Calculated properties

amorphous InGaZnO_x (In/Ga/Zn molar ratio 5/1/3), Zn atom (bonded to 4 O; 2.95 Å from the defect) at an O vacancy holding one H (charge +1; as H on metal; the missing O was bonded to 1 Ga and 2 Zn; nearest metals Ga at 1.8 Å, Zn at 2.0 Å, Zn at 2.3 Å, Zn at 2.9 Å and Zn at 3.2 Å)
functional: DFT-r2SCAN
remark: such values missed their lab check; a learned potential made the glass
C_Q(⁶⁷Zn): 25.3 MHz
quadrupolar asymmetry parameter η_Q: 0.27

otherwise H-covered Si(110), reaction SiH3CH3(g) → SiH3* + CH3* (dissociative adsorption) at two bonded surface atoms (bare Si and bare Si), 1.25 nm² cell
functional: transition-state theory on HSE06-D3(BJ)//r2SCAN+rVV10
remark: r2SCAN+rVV10 missed its lab check on barriers
log10[k(800 °C)/s⁻¹], starting from the adsorbed state: 6.3
log10[k(1000 °C)/s⁻¹], starting from the adsorbed state: 7.2

the reaction SiBr2* → SiBr* + Br* on Si-terminated Mo3Si(110)
functional: harmonic transition-state theory on rev-vdW-DF2
remark: this method missed its lab check on barriers
base-10 logarithm of the forward reaction rate constant in s⁻¹ at 200 °C: 10.3
base-10 logarithm of the forward reaction rate constant in s⁻¹ at 300 °C: 10.7
base-10 logarithm of the forward reaction rate constant in s⁻¹ at 400 °C: 11.1
log10 of the reverse reaction rate per site in s⁻¹ at unit coverages and 300 °C: 9.7
log10 of the reactive uptake coefficient per gas-surface collision at T = 300 °C: 0.0

Pt/1T-ZrS2 monolayer with one upper-face S monovacancy (one Pt atom, no substrate)
functional: RPBE on r2SCAN+rVV10 geometries
remark: not checked against measurements
activation energy for passing through the sheet from above, starting from the landing site: 2.60 eV
crossing barrier from the lower face to the upper face, with the landed adatom as initial state: 1.40 eV